{"formula": "α-Al2O3 (0001) (hydroxylated, bridging OH: 15.3 nm⁻²)", "case": "Al atom (bonded to C, and to 2 O of the surface) of intact adsorbed AlMe, coverage 0.73 per nm²", "xc": "HSE06 ΔSCF on r2SCAN+rVV10 geometries", "remark": "its lab check passed, but had no case like this; its calibration, in a metal, may not carry over; at best metastable, as a reacted form is lower; a bond of the surface opens", "Al 2p3/2 binding energy (referenced to the vacuum level of the adsorbate-free surface, calibrated to one measured line) [eV]": 75.98}